Within r²SCAN+rVV10, one NH3 molecule in non-crystalline SiOₓ of composition x = 1.75 (Si40O70 cell) (at one cell's bottleneck, in a ring of 7 Si and 7 O atoms, centred 1.78 Å from the nearest atom of the undisturbed glass, closest contact N to Si 1.93 Å, at the transition state) (remark: the glass is a bond-switching model) is found to have a harmonic wavenumber of the guest with the glass held still (7th highest mode) of 820 cm-1, a harmonic wavenumber of the guest with the glass held still (8th highest mode) of 740 cm-1, a harmonic wavenumber of the guest with the glass held still (9th highest mode) of 500 cm-1, a harmonic wavenumber of the guest with the glass held still (10th highest mode) of 320 cm-1 and a harmonic wavenumber of the guest with the glass held still (11th highest mode) of 200 cm-1.

An O atom (bonded to 2 In and 1 Ga; 3.22 Å from the defect) at interstitial H (charge -1; as H on metal; nearest metals In at 1.8 Å, In at 2.2 Å, Ga at 3.0 Å, Zn at 3.6 Å and In at 3.7 Å) in amorphous In-Ga-Zn oxide (In:Ga:Zn = 3:2:1) was studied in HSE06 on r²SCAN geometries (remark: such values missed their lab check; a learned potential made the glass; usually not the lowest form at this charge; includes a lasting rearrangement of the glass), where its quadrupole coupling C_Q of ¹⁷O equals 5.52 MHz.

A Sb_In center in indium phosphide (net spin 0 μB at charge +2 and 1 μB at charge +1) was studied in DD-r²SCAN, where its transition level above valence band (+2/+1) equals 0.83 eV and its transition level below conduction band (+2/+1) equals 0.65 eV.

Within HSE06, a N_O-O_N pair in orthorhombic disilicon dinitride oxide (space group Cmc21) (charge -1, spin 1/2, about C1 symmetry, nucleus: O with 2 Si at 1.62 to 1.67 Å, part of the defect, 2.87 Å from the atom with the most spin) (remark: this charge is never the stable one) is found to have a principal ¹⁷O hyperfine value (smallest in size) of -0.07 MHz, a principal ¹⁷O hyperfine value (middle in size) of 0.41 MHz, a principal ¹⁷O hyperfine value (largest in size) of 0.41 MHz and a core-polarization part of the isotropic ¹⁷O hyperfine coupling of -0.03 MHz.

HF-induced B–O bond rupture in aqueous solution for the borosilicate glass model B(OH)2-OSi(OH)3 (6 further explicit waters, etchant at 1 mol/L, associative path) was studied in r²SCAN-D4/SMD//B3LYP-D4 (remark: this method missed its lab check), where its Gibbs energy of the product complex relative to the separated reactants (25 °C) equals 9.8 kJ/mol.

Within r²SCAN ΔSCF on r²SCAN+rVV10 geometries, a C atom (in C4H12O4Ti; bonded to 3 H and O; C-O 1.42 Å) of reacted Ti(OMe)4 (turned into C4H13O5Ti (with OH from the slab, on Si)) on Si(100)-(2×1) slab with one OH at the same end of every dimer in a row and one H at the opposite end (coverage 0.85 per nm²) (remark: its lab check passed, but had no case like this; the surface is metastable, as it has a lower form; other products may be lower) is found to have a core-level C 1s binding energy (from the vacuum level of the adsorbate-free surface, calibrated to one measured line) of 290.66 eV.

Within LAK on r²SCAN geometries, an O atom (bonded to 1 In, 2 Ga and 1 Zn; 3.79 Å from the defect) at interstitial H (charge +1; as a hydroxyl; nearest metals Zn at 2.5 Å, In at 2.7 Å, Zn at 2.7 Å, In at 2.8 Å and Ga at 3.1 Å) in amorphous InGaZnO_x (In/Ga/Zn molar ratio 2/3/1) (remark: such values missed their lab check; a learned potential made the glass; includes a lasting rearrangement of the glass) is found to have a quadrupole coupling C_Q of ¹⁷O of -1.12 MHz.

Within r²SCAN+rVV10, the band of the symmetric Ti-F stretch of F bonded to two Ti (mixed with the motion of the slab's own bonds; 6 modes per cell) on fluorinated rutile TiO2(110), with 5.2 terminal F and 5.2 bridging F per nm² (1.1 nm² cell) (remark: such values missed their lab check in r2SCAN+rVV10; one of several forms of this termination; less sure, as it couples to atoms that were held) is found to have a harmonic wavenumber of the band's lowest mode of 513 cm-1 and a harmonic wavenumber of the band's highest mode of 553 cm-1.

A vacancy of O next to a vacancy of O in monoclinic HfO2 (space group P21/c) (on the O site with 3 Hf neighbours at a mean 2.08 Å and the O site with 3 Hf neighbours at a mean 2.08 Å, net spin 1 μB at charge +3 and 0 μB at charge +2) was studied in HSE06 + one-dimensional multiphonon theory (remark: the pair isn't bound at some charges; from an extrapolated curve; other routes probably dominate; such values missed their lab check badly, and real capture can be far faster), where its direct multiphonon capture cross-section at 300 K (electron capture at charge +3) equals 3.8e-19 cm², its direct multiphonon capture cross-section at 150 K (electron capture at charge +3) equals 7.2e-20 cm², its direct multiphonon capture cross-section at 450 K (electron capture at charge +3) equals 2.2e-18 cm², its direct multiphonon capture coefficient at 300 K (electron capture at charge +3) equals 3.5e-12 cm³/s and its activation energy of the capture cross-section near 300 K (electron capture at charge +3) equals 0.10 eV.

Within PBEsol, antipolar orthorhombic Pbca HfO2 with a beryllium cation fraction of 3.12% and a compensating oxygen-vacancy concentration of 1.56% of O sites (clamped to the polar phase's (001) plane at -2% biaxial strain, in its own lowest orientation, one quasi-random Hf31BeO63 cell) (remark: not checked against measurements) is found to have a shortest edge of the pseudocubic cell of 4.932 Å, a middle edge of the pseudocubic cell of 5.125 Å and a longest edge of the pseudocubic cell of 5.213 Å.

A Va_Ga-H_i pair in gallium arsenide (in its lowest form at each charge) was studied in DD-r²SCAN (remark: the spin is unsure), where its relaxation volume (charge 0) equals -5.0 Å³, its slope of the formation energy with tensile biaxial strain in the (001) plane (charge 0) equals 27 meV/%, its slope of the formation energy with tensile strain under uniaxial stress along [110] (charge 0, minimum over orientations) equals -4 meV/% and its slope of the formation energy with tensile strain under uniaxial stress along [110] (charge 0, maximum over orientations) equals 30 meV/%.

Vacancy-mediated yttrium diffusion in cubic platinum dialuminide (space group Fm-3m) (on Al's site, paired with a vacancy of Al) was studied in optB86b-vdW on r²SCAN geometries (remark: not checked against measurements; may not be converged with the cell's size), where its solute-vacancy binding energy (positive if they attract) equals 0.65 eV.

The reaction Cl* + H* → HCl(g) (recombinative desorption) at the two atoms of the upper terrace's last dimer (Ge-Cl and Ge-H) on otherwise H-covered Si(001)-2×1 with rebonded SB steps (4.73 nm² cell) was studied in HSE06-D3(BJ)//r²SCAN+rVV10 (remark: r2SCAN+rVV10 missed its lab check on barriers; no saddle was found), where its activation barrier equals 2.15 eV.

Within HSE06 on r²SCAN geometries, an O atom (bonded to 1 In, 1 Ga and 1 Zn; 3.40 Å from the defect) at an O vacancy (charge +2; the missing O was bonded to 2 In, 1 Ga and 1 Zn; nearest metals In at 2.3 Å, Zn at 2.5 Å, Ga at 2.8 Å, In at 2.8 Å and Ga at 3.0 Å) in amorphous InGaZnO_x (In/Ga/Zn molar ratio 1/1/2) (remark: such values missed their lab check; a learned potential made the glass) is found to have a quadrupole coupling C_Q of ¹⁷O of 6.06 MHz.

Within r²SCAN, In_Hf near the a-HfO2/a-InGaZn4O7 interface (0.6 Å into the amorphous HfO2 from interface 2, at a site bonded to 7 O) (remark: one site in one model; a metastable level in HSE06; not converged with the cell's size; the same calculation in HSE06 missed its lab check) is found to have a transition level above valence band of amorphous InGaZn4O7 (0/-1) of 0.27 eV.

Within PBEsol, the band of the skeletal bend at N bonded to two C, Ru and Ta (mixed with the skeletal bend at Ta bonded to four N and three Ru; the lower in wavenumber of 2 such; 3 modes per cell) at the reacting site after the step Ta(NMe2)5 → Ta(NMe2)4* + NMe2* on pristine Ru(0001) (1.0 nm² cell) (remark: not checked against measurements; another conformer than in r2SCAN+rVV10; the product may have lower forms) is found to have an infrared intensity (per cell, field normal to the surface) of 3.1 km/mol.

Interstitial H in InAlP2 (space group P-4m2) (with the pure elements as reservoirs) was studied in rev-vdW-DF2 with HSE06 band edges (remark: a lower state may be missing; not checked against measurements), where its formation energy with Fermi level in mid gap equals 1.32 eV and its most stable charge with Fermi level in mid gap equals 1 e.

Within LAK on r²SCAN geometries, a Ga atom (bonded to 4 O; 3.97 Å from the defect) at an O vacancy holding two H (charge 0; as two H on metals; the missing O was bonded to 2 Ga and 1 Zn; nearest metals Ga at 1.7 Å, Ga at 2.9 Å, Ga at 3.1 Å, Zn at 3.6 Å and Ga at 3.7 Å) in a-Ga-Zn-O (cation ratio Ga:Zn = 1:1) (remark: such values missed their lab check; a learned potential made the glass; includes a lasting rearrangement of the glass) is found to have a quadrupole coupling C_Q of ⁷¹Ga of -11.3 MHz.

Within harmonic transition-state theory on rev-vdW-DF2, the reaction Al(N(CH3)2)2(Cp)* → Al(N(CH3)2)2* + (Cp)* on Al/Cu-terminated η2-CuAl(001) (axes b < c < a) (remark: this method missed its lab check on barriers; an adsorbate's ring lies on the surface, and has nearly left its metal; the barrier may be too low, as DFT didn't follow the whole path) is found to have a log10 of the forward rate constant in s⁻¹ (200 °C) of 5.8, a log10 of the forward rate constant in s⁻¹ (300 °C) of 7.3 and a log10 of the forward rate constant in s⁻¹ (400 °C) of 8.4.

Within binary-encounter-Bethe (BEB) theory on G0W0 levels//ωB97X-D3(BJ), gaseous InF3(py) (name: trifluoro(pyridine)indium) (remark: not checked against measurements) is found to have an electron energy at the peak of the ionization cross section of 94 eV.

A Ga atom (bonded to 5 O at 1.86 to 2.04 Å) in amorphous Ga-Zn oxide (Ga:Zn = 2:1) (defect-free, quenched sample 7) was studied in r²SCAN with semicore states (remark: such values missed their lab check; a learned potential made the glass), where its quadrupole coupling C_Q of ⁷¹Ga equals -21.5 MHz.

Vacancy-mediated potassium diffusion in hexagonal hafnium diboride (space group P6/mmm) (on Hf's site, paired with a vacancy of Hf) was studied in RPBE on r²SCAN geometries (remark: not checked against measurements; activation energies built on it missed their lab check), where its migration barrier (within the (001) plane) equals 5.26 eV, its upper bound on the migration barrier (in all three dimensions) equals 8.29 eV and its top of the highest hop in which the guest moves (above the lowest guest-vacancy pair) equals 1.95 eV.

Within RPBE on rescaled rev-vdW-DF2 geometries, O diffusion into the Al/Ir-terminated IrAl(110) surface (the most weakly bound atom of an adsorbed layer of 9.8 O atoms/nm² (5 per cell), with the others left on the surface, from its most stable site up to 2.15 Å deep to that 2.15 to 4.3 Å deep) (remark: not checked against measurements; the saddle leads to a state with a displaced host atom; not the effective barrier, as the route passes a lower minimum that would trap the atom) is found to have an energy of the saddle point relative to the starting site (without zero-point energy) of 2.37 eV.

anatase TiO2 with 1 B for Ti and 1 Ta for Ti in 16 formula units (lowest arrangement found, stress-free, space group P1, the ideal anatase cell's axes a ≤ b) was studied in LDA (remark: not checked against measurements), where its lattice constant a equals 3.753 Å, its lattice constant b equals 3.756 Å, its lattice constant c equals 9.429 Å, its volume per formula unit equals 33.22 Å³ and its largest deviation of a cell angle from 90° equals 0.7 degrees.

Within HSE06, oxygen vacancy with incorporated nitrogen near the interface between amorphous HfO2 and the amorphous InGa3Zn2O8 beneath it (0.2 Å into the amorphous HfO2 from interface 1) (remark: one site in one model; shallow levels aren't counted; includes a wider rearrangement of the stack; a more oxidized form may be more stable) is found to have a stable charge with the Fermi level at the VBM of amorphous InGa3Zn2O8 of 5 e.

A Zn atom (neighbours O at 1.97, 2.00 and 2.00 Å; H at 1.67 Å; nearest metal Zn at 3.02 Å; 1.67 Å from the defect) at an O vacancy holding two H (charge 0; as two H on metals; the missing O was bonded to 2 In and 2 Zn; nearest metals In at 2.0 Å, Zn at 2.1 Å, Zn at 2.2 Å, In at 2.9 Å and Ga at 3.1 Å) in amorphous InGaZnO_x (In/Ga/Zn molar ratio 1/1/4) was studied in HSE06 ΔSCF on r²SCAN geometries (remark: not checked against measurements; a learned potential made the glass), where its core-level Zn 2p binding-energy shift (relative to its element's mean in the defect-free film) equals 0.31 eV.

A Cd_Nb center in rhombohedral lithium niobate (space group R3c) was studied in HSE06 (remark: a charge may not be stable; a further charge may be stable), where its lowest stable charge equals -3 e.

Within r²SCAN+rVV10, the reaction Al* + N2H4(g) → Al(N2H4)* at the added Al atom (originally bonded to 5 F) on α-AlF3(01-12) with a single AlF3 ad-unit (1.92 nm² cell) (remark: not checked against measurements; a state may be metastable) is found to have a reaction energy of the ligand's uptake of -2.26 eV.

Within PBEsol on HSE06 geometries, Tc on Ga's site in β-Ga2O3 (space group C2/m) (charge +3, spin 1/2, on the Ga site with 4 O at a mean 1.84 Å, about Cs symmetry, nucleus: Ga with 4 O at 1.81 to 1.97 Å, 3.16 Å from the atom with the most spin, mean of 2 alike) (remark: the isotropic part lacks core polarization) is found to have an isotropic ⁶⁹Ga hyperfine coupling a of 54.8 MHz and an axial ⁶⁹Ga hyperfine coupling b (A∥ = a + 2b) of 5.02 MHz.

gaseous Ta(NtBu)Br3 (name: tribromo(tert-butylimido)tantalum) was studied in G0W0@ωB97X-D3(BJ)//ωB97X-D3(BJ) (remark: not checked against measurements), where its binding energy of occupied level 7 (counted from the highest, with levels of like energy grouped) equals 12.9 eV, its binding energy of occupied level 8 (counted from the highest, with levels of like energy grouped) equals 13.1 eV, its binding energy of occupied level 9 (counted from the highest, with levels of like energy grouped) equals 13.4 eV, its binding energy of occupied level 10 (counted from the highest, with levels of like energy grouped) equals 14.2 eV, its binding energy of occupied level 11 (counted from the highest, with levels of like energy grouped) equals 15.5 eV and its binding energy of occupied level 12 (counted from the highest, with levels of like energy grouped) equals 15.9 eV.

the reaction SiH2Cl2* → SiHCl2* + H* on Ru/Si-terminated CsCl-type RuSi(110) precovered with 14.4 Si per nm² (0.97 nm² cell) was studied in r²SCAN+rVV10//rev-vdW-DF2 (remark: the same calculation in rev-vdW-DF2 missed its lab check on clean surfaces' barriers), where its activation barrier from the adsorbed reactant equals 0.83 eV and its energy of the transition state relative to the gas-phase reactant equals 0.45 eV.

Within PBEsol, carbon atoms randomly occupying molybdenum lattice sites in cubic trimolybdenum silicide (space group Pm-3n) (6.2 per 100 lattice sites, or 8% of the Mo sites) (remark: many defects may have changed form on relaxing) is found to have a density of 8.76 g/cm³ and a volume change from the perfect crystal with as many sites (uncertain by 0.5 points or more) of -2.0 %.